Simulation summary

Compound  Symmetry  System  Theory  Remark  Result
hexagonal DyMgIn  P-62m, No. 189  -  HSE06  4f levels left out  calculated band gap 0.0 eV
rhombohedral Ge<sub>2</sub>SeS  R3m, No. 160  -  rev-vdW-DF2  -  average volume per atom 22 Å3/atom
monoclinic AgZnInTe<sub>3</sub> (010) surface  Cm, No. 8  -  r²SCAN+rVV10  -  surface energy σ 0.4 J/m2
cubic ScZr<sub>3</sub>N  Pm-3m, No. 221  -  r²SCAN  -  compression modulus 128 GPa
Ru7IrO16  Immm  -  r²SCAN  -  formation energy from the elements -1.2 eV atom⁻¹
CsK2PrSb2O6  P-3  -  r²SCAN+rVV10  4f moments left out  total magnetic moment per atom 0.0 μ_B/atom
tetragonal Li<sub>3</sub>Ni<sub>4</sub>SbO<sub>8</sub>  I4/mmm, No. 139  -  HSE06  -  average volume per atom 9 Å3/atom
orthorhombic MgZnO<sub>2</sub>  Pna2<sub>1</sub>, No. 33  -  HSE06  -  average volume per atom 12 Å3/atom
orthorhombic TiV<sub>2</sub>O<sub>4</sub>  Cmmm, No. 65  start: HSE06  spin-polarised G0W0@HSE06 (with PBEsol+U's spin-orbit coupling added)  -  E<sub>g</sub> (HSE06+G0W0+SOC) 1.31 eV; conduction-band-edge exchange splitting ΔE<sub>ex</sub> (G₀W₀/HSE06 + SOC) 0.00 eV; onset of unoccupied d states measured from E<sub>C</sub> (G0W0+SOC, HSE06 starting point) 0.00 eV
monoclinic LiBH<sub>3</sub>  C2/m, No. 12  -  HSE06  -  calculated band gap 6.2 eV
tetragonal Mn<sub>2</sub>GaGe  I4mm, No. 107  -  r²SCAN  -  average volume per atom 16 Å3/atom
orthorhombic GdUSe<sub>4</sub>  Imm2, No. 44  -  a test of r²SCAN's magnetic order (no splitting calculated)  not an altermagnet  average altermagnetic spin splitting (HSE06) 0.000 eV